First-principles data

Within HSE12s, tetragonal RuCu₃Al₄ in P4/mmm (remark: without LO-TO splitting) is found to have a highest Γ-point phonon frequency of 333 cm^-1. Within PBEsol, cubic Zr₆PtSn in Pm3̄ is found to have a V/N of 20.4 A^3/atom. tetragonal GdAgOTe in P4/nmm was studied in PBEsol+U+SOC, where its net magnetic moment μ equals 1.74 μB per atom. Within r2SCAN, MgPb4S5 in R-3m is found to have a harmonic average of the effective mass of holes over crystal directions of 0.193 m₀. Within PET-MAD-S 1.6 (machine-learned potential), orthorhombic Ag₂CuAl₅ in Cmmm (under biaxial strain of -0.75% in the (010) plane) is found to have an E(ε) − E(0) of 1.028 meV/atom and a ⟨σ_∥⟩ (tension positive) of -1.434 GPa. monoclinic C₆H₃F₃ in C2/c (under an applied pressure of 6 GPa) was studied in HSE06+D3(BJ), where its calculated VBM–CBM gap equals 5.23 eV. tetragonal LiZn₂GaS₄ in I4̄2m (under biaxial strain of -1.6% in the (100) plane) was studied in MACE-MPA-0+D3(BJ) (machine-learned potential), where its E(ε) − E(0) equals 2.315 meV/atom and its ⟨σ_∥⟩ (tension positive) equals -1.211 GPa. cubic Ti₃SnO in Pm3̄m was studied in HSE06 (remark: doubtful: it includes the strain energy of another functional's geometry), where its formation energy equals -1.23 eV per atom.